{"compound": "loss of one H atom from adsorbed CH3NH2 to the surface, forming CH3NH* and H*, on Si-terminated TaSi2(10-12)", "method": "RPBE//rev-vdW-DF2", "remark": "not checked against measurements", "ΔEr (each adsorbed species calculated separately) [eV]": -0.53}
{"compound": "Si0.5Ge0.5(100)(2×1) with two H per dimer (one on each atom)", "system": "etch step (*Ge)2(*SiH)GeH + O(g) → (*Ge)2(*SiH)Ge• + OH(g) (O• taking H), 1.22 nm² slab model", "method": "RPBE//r2SCAN+rVV10", "remark": "not checked against measurements; one random arrangement of the alloy; other bonds change too", "ΔE (separated reactants → separated products) [eV]": -1.61}
{"compound": "BOH(ads) → OH(ads) + B(ads) on the Mo(111) surface", "method": "rev-vdW-DF2", "remark": "not checked against measurements", "ΔEr (each adsorbed species calculated separately) [eV]": -0.01}
{"compound": "a-SiO2 (4.1 OH/nm²)", "system": "reaction O-[C4H12NSi]* + Hf(OiPr)4 → O-Hf(OiPr)3* + [C4H12NSi]OiPr (Hf(OiPr)4 = tetraisopropoxohafnium) at a full inhibitor layer of bis(dimethylamino)dimethylsilane (bound by SiMe2(NMe2)2 + H* → SiC4H12N* + C2H7N; 2.1 per nm²), slab cell with a surface area of 1.45 nm²", "method": "ωB97M-V//r2SCAN+rVV10", "remark": "not checked against measurements; one patch of a glass that a learned potential made; the slab has a lower form", "ΔE_rxn (separated reactants → adsorbed products) [eV]": -0.35, "ΔE_rxn (separated reactants → separated products) [eV]": -0.54}
{"compound": "the reaction AlH2(CH2CHCH2)* → AlH(CH2CHCH2)* + H* on Al/Co-terminated CoAl(110)", "method": "rev-vdW-DF2", "remark": "this method puts whole depositions too far uphill", "ΔEr (each adsorbed species calculated separately) [eV]": -0.23}
{"compound": "NH2/NH-terminated amorphous Si3N4 (4.3 NH2/nm², 4.3 NH/nm²)", "system": "reaction NH2* + phenol → OPh* + NH3, slab cell with a surface area of 1.16 nm²", "method": "HSE06-D3(BJ)//r2SCAN+rVV10", "remark": "not checked against measurements; its edge-sharing tetrahedra may be unusually reactive; one patch of a glass that a learned potential made; the slab has a lower form", "ΔE_rxn (separated reactants → adsorbed products) [eV]": -1.30, "ΔE_rxn (separated reactants → separated products) [eV]": -0.76, "desorption energy E_des of the gas-phase product [eV]": 0.54}
{"compound": "reaction SiF* → F* + Si* on Si-terminated CoSi2(111)", "method": "optB88-vdW//rev-vdW-DF2", "remark": "not checked against measurements", "ΔEr (each adsorbed species calculated separately) [eV]": 0.32}
{"compound": "bare W(110)", "system": "reaction MoCl5 → MoCl4* + Cl* at a full inhibitor layer of trimethoxy(propyl)silane (bound by Si(nPr)(OMe)3 → SiC5H13O2* + CH2O* + ½ H2; 2.0 per nm²), less one molecule per cell,, 1.48 nm² cell", "method": "rev-vdW-DF2//r2SCAN+rVV10", "remark": "not checked against measurements; other bonds change too; the reference layer relaxed to a lower form", "ΔE_rxn (separated reactants → adsorbed products) [eV]": -6.17}
{"compound": "the reaction BHN(C(CH3)(NCH3))(CH3)* → BN(C(CH3)(NCH3))(CH3)* + H* on Ni(111)", "method": "RPBE//rev-vdW-DF2", "remark": "not checked against measurements", "ΔEr (each adsorbed species calculated separately) [eV]": -0.39}
{"compound": "*CH3C(O)CHCHCHCH + *O → *CH3C(O)CHCHCHC + *OH on Rh(211)", "method": "r2SCAN+rVV10//rev-vdW-DF2", "remark": "not checked against measurements; the slab's lower magnetic state isn't used", "ΔEr (each adsorbed species calculated separately) [eV]": -0.79}
{"compound": "CHNH(ads) → CNH(ads) + H(ads) on the Ru(10-15) surface", "method": "optB88-vdW//rev-vdW-DF2", "remark": "not checked against measurements", "ΔEr (each adsorbed species calculated separately) [eV]": -0.62}
{"compound": "amorphous organosilicate dielectric (SiCOH) averaging 0.67 methyl groups per silicon atom (simulated as Si27C18O45H54)", "system": "reaction Si-CH3 + H2O → Si-OH + CH4 of one molecule with one Si-CH3 bond, single typical site: bond length 1.84 Å, Si under attack with 3 O and 1 C neighbors, departing C with 3 H and 1 Si neighbors and angles to the bond of 110°, 111° and 111°", "method": "r2SCAN+rVV10", "remark": "this method missed its lab check on reaction energies; the glass is a bond-switching model", "final-state energy relative to the free reactant molecule and pristine glass (by-product in the gas phase, negative if exoergic) [eV]": -1.15}